Calculations on the (11-20) face of S1 Te2 V2 (space group P-6m2) (7.5 Å film) with MACE-MPA-0 (machine-learned potential) yield a surface energy of 0.19 J/m². Calculations on the (10-10) face of In1 N3 Sc2 (space group P-3m1) (11.2 Å film) with PET-OMAD-S (machine-learned potential) yield a surface energy of 2.91 J/m². With PBE, we obtain for the (10-10) face of Al1 N1 Zr2 (space group P6_3/mmc) (5.6 Å film) a surface energy of 1.93 J/m². Calculations on the (110) face of zinc blende ZnS (11.6 Å film) with LDA (remark: doubtful: it includes the strain energy of another functional's geometry) yield a surface energy of 0.64 J/m². Calculations on the (110) face of roquesite (copper indium disulfide) (9.9 Å film) with PBE yield a surface energy of 0.39 J/m². Calculations on the (110) face of Al3 Nb1 Pt2 (space group Pmc2_1) (11.2 Å film) with PBEsol (remark: doubtful: it includes the strain energy of another functional's geometry) yield a surface energy of 2.03 J/m². With PBE, we obtain for the (11-20) face of Al2 As3 Ga1 (space group P3m1) (8.0 Å film) (remark: doubtful: it includes the strain energy of another functional's geometry) a surface energy of 0.65 J/m². With BLYP, we obtain for the (100) face of Hf2 Pd1 (space group I4/mmm) (8.2 Å film) (remark: doubtful: it includes the strain energy of another functional's geometry) a surface energy of 1.70 J/m². Calculations on the (10-11) surface of corundum-type Ti2O3 (space group R-3c) (6.3 Å film) with BLYP (remark: doubtful: it includes the strain energy of another functional's geometry) yield a surface energy of 1.47 J/m². With PBEsol, we obtain for the (010) face of Ag1 S1 (space group C2/c) (8.5 Å film) a surface energy of 0.79 J/m². Calculations on the (100) face of As2 Ni1 Te2 Zn1 (space group Pmn2_1) (8.7 Å film) with PET-OMat-S (machine-learned potential) yield a surface energy of 0.13 J/m². With PBEsol, we obtain for the (10-10) face of WZ aluminium arsenide (17.4 Å film) a surface energy of 0.71 J/m².